formula  system  theory  remark  result
reaction CHNH* → CNH* + H* on Si-terminated ZrSi2(021) (axes c < a < b)  -  harmonic transition-state theory on rev-vdW-DF2  this method missed its lab check on barriers  log10 of the forward rate constant in s⁻¹ (200 °C) 4.0; log10 of the forward rate constant in s⁻¹ (300 °C) 5.5; log10 of the forward rate constant in s⁻¹ (400 °C) 6.5; log10 of the backward rate constant in s⁻¹ (300 °C, per site at unit coverages) 7.1
the reaction Al(acac)* → Al* + acac* on Mo(110)  acac: acetylacetonate  rev-vdW-DF2  this method puts whole depositions too far uphill  reaction energy (each species adsorbed separately) 0.21 eV
β-Si₃N₄  (O_N + Mg_Si) complex, charge +1, spin 1, on the N site with 3 Si at a mean 1.74 Å, about C1 symmetry, nucleus: N with 2 Si at 1.73 to 1.74 Å and 1 Mg at 2.01 Å, 3.09 Å from the atom with the most spin  r2SCAN on HSE06 geometries  -  quadrupole coupling eQVzz/h of ¹⁴N 2.57 MHz; net spin on the atom (in its Voronoi cell) 0.490 electrons
an isolated pair of neutral Sc and Rb atoms  lowest electronic state found, spin-unrestricted  scalar-relativistic r2SCAN  -  net number of unpaired spins (0.25 Å apart) 2; net number of unpaired spins (0.3 Å apart) 2; net number of unpaired spins (0.35 Å apart) 2; net number of unpaired spins (0.4 Å apart) 0.00; net number of unpaired spins (0.45 Å apart) 0.00; net number of unpaired spins (0.5 Å apart) 0.00
amorphous SiO₂ with 4.1 OH per 100 Å² of surface  tetrakis(dimethylamido)hafnium adsorbed on a full inhibitor layer of butyl(dimethylamino)dimethylsilane (bound by SiMe2(nBu)(NMe2) + H* → SiC6H15* + C2H7N; 2.1 per nm²), less one molecule per cell,, 1.45 nm² supercell  ωB97M-V//r2SCAN+rVV10  not checked against measurements; one patch of a glass that a learned potential made; the slab has a lower form  molecular adsorption energy (negative if bound) -1.15 eV
Si₀.₅Ge₀.₅(100)-(2×1) surface, each dimer atom capped by one H  etch step (*Ge)2(*SiH)GeH + H2O(g) → (*Ge)(*SiH)GeH(OH) + *GeH (H2O breaking the Ge-Ge back bond), 1.22 nm² surface cell  r2SCAN+rVV10  not checked against measurements; one random arrangement of the alloy  adsorption energy before reaction (negative if bound) -0.25 eV; reaction energy (from the separated reactants to the product) 0.69 eV
gaseous PtOCl2  name: dichlorooxoplatinum  B2GP-PLYP-D3(BJ)//ωB97X-D3(BJ)  not checked against measurements; a ground state's spin is unsure; lacks the spin-orbit correction  vertical ionization energy 10.59 eV
transition state in the aqueous oxidation of the Ge-H bond of GeH(GeH3)2-H (a cluster model of germanium) by HO2⁻  4 further explicit waters, etchant at 1 mol/L, one-step oxidation; at this point: Ge-O forms, H-O forms, Ge-H breaks and O-O breaks  ωB97M-V/SMD//B3LYP-D4  probably too high, as this functional overestimates saddles with a long O-O bond  Ge-H Wiberg bond order (bond to the leaving group) 0.61; intrinsic atomic orbital charge on the central Ge 0.17 e; intrinsic atomic orbital charge on the leaving H 0.07 e; Ge-O Wiberg bond order (forming bond) 0.16
thermal ALD of WSi2 on Si-terminated tetragonal WSi2(112) from WCl5, then SiH3CH3  doses: 10 Pa for 2 s then 100 Pa for 10 s, with 5 s purges  a mean-field microkinetic model on rev-vdW-DF2 (worse than guessing on published processes)  this model missed its lab check; some by-products' volatility is assumed; saturation is unsure, as dense layers rebuild the surface; no growth of WSi2, with solid C favoured; that may be false, as this functional puts deposition too far uphill; the amount may depend on the film's assumed reach  net Si growth per cycle (300 °C) 0.00 atoms/nm²; net W growth per cycle (300 °C) 0.00 atoms/nm²
the aqueous conversion of [Ni(C6H15NO3)(H2O)2]²⁺ (octahedral, triplet, ligand bound by 3 alcohol OH and 1 amine N, protonated at coordinated alcohol O ×3) to [Ni(C6H15NO3)(H2O)3]²⁺ (octahedral, triplet, ligand bound by 2 alcohol OH and 1 amine N, protonated at alcohol O and coordinated alcohol O ×2)  balanced by liquid water; ligand, in any protonation state: triethanolamine  r2SCAN-D4/SMD//B3LYP-D4 with no outer waters  not checked against measurements  standard Gibbs energy change at 25 °C 4.7 kJ/mol
Si-H bond breaking by aqueous OH⁻ etchant on silicon (SiH(SiH₃)₂-H cluster model)  3 additional explicit waters, etchant concentration 1 mol/L, associative mechanism, alternative to the lowest-energy path located  LC-ωPBE-D3(BJ)/SMD//B3LYP-D4  this method missed its lab check  Gibbs energy barrier at 25 °C (largest rise from the reactants or any minimum reached first) 71.6 kJ/mol
the gas-phase dissociation AcOnBu → CH3C(O)OCH2 + nPr  parent molecule: butyl acetate  r2SCAN-D4//ωB97X-D3(BJ)  not checked against measurements; a structure keeps a stray imaginary mode  bond dissociation energy at 0 K 3.35 eV